First-principles data

Mo3InS3 (P63/m); DFT-LDA (remark: doubtful: it includes the strain energy of another functional's geometry); formation enthalpy -0.60 eV atom⁻¹
As5P3 (P1); r²SCAN+D3(BJ); formation enthalpy 0.04 eV atom⁻¹
HgZnSSe (Cm); HSE06 hybrid DFT; formation enthalpy -0.55 eV atom⁻¹
Ag5In2Sn2 (P-1); r2SCAN meta-GGA; formation enthalpy 0.06 eV atom⁻¹
PbGe3Te12 (I4/mmm); PET-MAD-S 1.6 (machine-learned potential); formation enthalpy 0.00 eV atom⁻¹
Ca8CuNi3 (Pm); r2SCAN meta-GGA; formation enthalpy -0.08 eV atom⁻¹
BaPb3Se3S (I4/mmm); HSE06 hybrid DFT; formation enthalpy -0.99 eV atom⁻¹
Hf2AlSi2 (Immm); PET-OMat-S (machine-learned potential); formation enthalpy -0.64 eV atom⁻¹
Ba2Co2SiGe (Imma); r2SCAN meta-GGA (remark: doubtful: it includes the strain energy of another functional's geometry); formation enthalpy -0.38 eV atom⁻¹
HfSnO4 (Pnc2); GGA-PBEsol; formation enthalpy -2.69 eV atom⁻¹
CaPb2SnTe2S2 (P2/m); GGA-PBEsol (remark: doubtful: the cell's symmetry or starting geometry may have kept it from a lower structure); formation enthalpy -0.71 eV atom⁻¹
ordered BaTe0.25Se0.75 (Im-3m); HSE06 hybrid DFT; formation enthalpy -2.02 eV atom⁻¹
CaMgTaN3 (P21/m); PET-MAD-S 1.6 (machine-learned potential); formation enthalpy -1.38 eV atom⁻¹
Rb5AgO2S (P4/mmm); r2SCAN meta-GGA; formation enthalpy -1.10 eV atom⁻¹
Zr2Nb2BiSb (Cmcm); PET-OMat-S (machine-learned potential); formation enthalpy -0.34 eV atom⁻¹
Ni2AlP (P21/c); r²SCAN+rVV10 (remark: doubtful: it includes the strain energy of another functional's geometry); formation enthalpy -0.57 eV atom⁻¹